DFT results

We ran LAK on r2SCAN geometries on 4H-SiC (P63mc) with Zn on 2.78% of the C sites (1.3×10²¹ cm⁻³) (periodic array of neutral dopants, site beside 4 Si (hexagonal), at the undoped r2SCAN lattice, site symmetry 3m, no spin-orbit coupling) (remark: not checked against measurements; another form is close in energy, and other methods may prefer it) and found that its theoretical mean energy of the second-lowest minority-spin Zn p level in the gap (above the valence band edge) is 2.41 eV, its theoretical bottom of the second-lowest minority-spin Zn p level in the gap (above the valence band edge) is 1.87 eV, its theoretical top of the second-lowest minority-spin Zn p level in the gap (above the valence band edge) is 2.92 eV, its filling of the second-lowest minority-spin Zn p level in the gap is 1.0 % and its share on Zn of the second-lowest minority-spin Zn p level in the gap is 29 %.